Simulation summary

With HISS, we obtain for a Ca atom occupying a Hf lattice site (Ca_Hf) in monoclinic hafnia (P21/c) (total spin moment of 1 μB in the -1 charge state and 0 μB in the -2 charge state) (remark: one charge is never the lowest (negative U); such values missed their lab check) an effective phonon energy (charge -1, along the -1/-2 configuration coordinate) of 30 meV, a relaxation energy (charge -2, from the geometry of charge -1) of 1.48 eV, a Huang Rhys factor (charge -2, from the geometry of charge -1) of 40, an effective phonon energy (charge -2, along the -1/-2 configuration coordinate) of 33 meV and an emission width at 0 K (electron capture at charge -1) of 0.57 eV.

With RPBE ΔSCF on r2SCAN+rVV10 geometries, we obtain for an F atom (bonded to 3 Mo of the surface) of reacted SiF4 (split into F3Si (on Mo) and F (on Mo)) on clean Mo(110) surface (surface coverage 0.89 nm⁻²) (remark: its lab check passed, but had no case like this; other products may be lower) a core-level F 1s binding energy (from the Fermi level, calibrated to one measured line) of 684.60 eV.

Calculations on an ordered monolayer of the phosphonic acid C8H19O3P (R-PO(OH)2 → RPO3* + H2, R = octyl) on pristine TiN(100) (grafting density 4.48 molecules/nm², 2 per simulation cell) with rev-vdW-DF2 (remark: this kind of calculation missed its lab check; such tilts were far too large) yield a mean tilt of the tails from the surface normal of 39.5 degrees.

Calculations on an O atom (of a hydroxyl; neighbours Ga at 1.87 Å (which has 4 O), In at 2.22 Å (6 O); H at 0.980 Å; 0.98 Å from the defect) at interstitial H (charge +1; as a hydroxyl; nearest metals Ga at 2.4 Å, In at 2.7 Å, Ga at 2.8 Å, Zn at 2.9 Å and Ga at 2.9 Å) in InGaZnO4 (amorphous, low density, 5.53 g/cm³) with r2SCAN ΔSCF (remark: a learned potential made the glass; without the cell's charged background, about 0.2 eV higher per unit of positive charge) yield a core-level O 1s binding-energy shift (relative to its element's mean in the defect-free film) of 1.75 eV.